Simulation summary

| compound | symmetry | case | experiment | theory | remark | result |
|---|---|---|---|---|---|---|
| tetragonal F4Fe3O2 | No. 136 | - | - | r2SCAN+U | - | atomic volume 11.3 Å3/atom |
| cubic GeHgSr2 | No. 225 | - | - | r2SCAN | - | atomic volume 29.7 Å3/atom |
| Sb2TeSe2 | Pnma | temperature: 600, bands: hse06, carriers: electrons, doping: 19 | - | r2SCAN's bands fitted to HSE06's (with spin-orbit coupling) | - | bandgap of the input band structure (HSE06 with SOC) 0.87 eV |
| trigonal BrFNY2 | No. 164 | - | - | r2SCAN+D4 | - | bulk modulus 57 GPa |
| triclinic ordered CaHf0.25Ti0.75SiO5 | No. 2 | - | - | PBE0 | - | static dielectric constant 28.0 |
| AlB2-type BaGa2 | - | - | - | r2SCAN+rVV10 | - | atomic volume 28.4 Å3/atom |
| monoclinic BH4Pd5 | No. 12 | - | - | linear response in PBEsol | - | electron-phonon mass enhancement parameter λ 0.44 |
| triclinic Mn5O8Zn3 | No. 1 | - | - | r2SCAN+U | - | atomic volume 12.8 Å3/atom |
| Cs2Cu2W3O12 | P212121 | - | - | r2SCAN+U | the magnetic order is undecided | largest local moment 0.77 Bohr magnetons; spontaneous magnetization 0.00 T; energy by which FM order is favored over the best competing order -1 meV per magnetic atom |
| hexagonal Cr3Ta4V5 | No. 187 | - | - | r2SCAN | - | theoretical bandgap energy 0.00 eV |
| orthorhombic BeGeOs | No. 43 | - | - | r2SCAN with the gap of HSE06, with independent particles | - | largest principal refractive index at 1550 nm 4.51 |
| tetragonal S2Si | No. 137 | wavelength: 248, thickness: 2000, diameter: 50, bias: 3, gap: HSE06, bands: semilocal, shift: 0.6 | - | HSE06, with a shift set by hand | with an input set by hand | theoretical photodiode band gap 3.32 eV |
| Zn4PdO5 | P42/mmc | - | - | r2SCAN | - | shear modulus G 37 GPa; Young's modulus 103 GPa |
| orthorhombic GeTe2 | No. 72 | - | GeTe2 (phase not stated): optical gap = 0.81 eV (film, annealed at 160 °C, partly crystallised, Tauc plot) | HSE06 | - | theoretical bandgap energy 0.00 eV |
| orthorhombic Li2NbS4V | No. 51 | - | - | r2SCAN+rVV10 | - | total magnetic moment per atom 0.00 μ_B/atom |
| hexagonal IrLi2Rh | No. 187 | - | - | r2SCAN+rVV10 | - | density 9.82 g/cm^3; E_compound − E_competing phases 34 meV per atom; atomisation energy per atom 4.33 eV/atom; N(EF) 0.54 per eV per atom |
| TiMo2Te6 | C2/m | - | - | r2SCAN+rVV10 | - | atomic volume 26.7 Å3/atom |
| hexagonal BBaFO3Zn | No. 174 | - | - | PBEsol | - | theoretical Eg (direct) 4.28 eV |
| BNH | Cm | - | - | r2SCAN+D4 | - | atomic volume 9.0 Å3/atom |
| monoclinic CsInSe2 | No. 15 | - | - | r2SCAN+rVV10 | - | atomic volume 35.2 Å3/atom |
| monoclinic AsPt7S13 | No. 10 | - | - | r2SCAN | - | bulk modulus 48 GPa |
| orthorhombic F2O | No. 41 | element: F | - | the Bethe-Salpeter equation for an X-ray absorption spectrum (on r2SCAN's bands) | - | σ_abs at the first F K-edge XAS peak (BSE) 5.42 Mb |
| monoclinic Co3LiNi4Si14 | No. 12 | - | - | r2SCAN | - | total magnetic moment per atom 0.00 μ_B/atom |
| rhombohedral BLi | No. 166 | - | - | r2SCAN | - | formation energy per atom -0.20 eV/atom |
| orthorhombic O5SiV2 | No. 70 | temperature: 600 | - | Boltzmann equation in r2SCAN+U | - | average phonon linewidth-to-frequency ratio at 600 K from the Boltzmann transport equation with r2SCAN+U 3.16 %; relative contribution of phonon coherences to the lattice thermal conductivity at 600 K (BTE, r2SCAN+U) 17.72 % |
| rhombohedral InNaS4Y2 | No. 166 | - | - | r2SCAN | - | shear modulus G 29 GPa; Young's modulus 73 GPa |
| KWO3 | Pm-3m | - | - | r2SCAN, from the optical spectrum | - | ħω_p (Drude) 5.32 eV |
| tetragonal Hg2In6P5S4Zn | No. 119 | - | - | r2SCAN+rVV10 | - | bulk modulus 64 GPa |
| hexagonal AlBe4Pt | No. 187 | - | - | r2SCAN | - | density 6.50 g/cm^3; E_compound − E_competing phases 122 meV per atom; atomisation energy per atom 4.44 eV/atom; N(EF) 0.12 per eV per atom |
| Ba3CaCe4As8 | R-3m | - | - | HSE06 | - | theoretical Eg (direct) 0.97 eV |
| trigonal O6TeY2 | No. 150 | (01-11)-oriented surface | - | r2SCAN | - | γ_surf 1.37 J/m^2 |
| PtCu4 | I4/m | (110) surface | - | r2SCAN | - | γ_surf 1.78 J/m^2 |